PET-OMat-S (machine-learned potential) gives Ni2In (space group Fd-3m) a ΔEf of 0.0 eV per atom.
BEEF-vdW predicts that InGa3As3Sb (space group P3m1) has a ΔEf of -0.2 eV per atom.
optB88-vdW predicts that WMo₃Se₃Te₅ (space group P3m1) (remark: doubtful: it includes the strain energy of another functional's geometry) has a ΔEf of -0.3 eV per atom.
r2SCAN gives the manganese zinc tin nitride Mn₆ZnSnN₂ (space group P4/mmm) (remark: doubtful) a ΔEf of -0.3 eV per atom.